DFT results

Calculations on H segregated to the Σ17 (530)[001] symmetrical tilt grain boundary in body-centered cubic Mo (1.15 solute atoms/nm²) with RPBE (remark: the same calculation in r2SCAN missed its lab check) yield a segregation energy from its most stable site in bulk Mo (negative if bound) (most stable site) of -0.78 eV.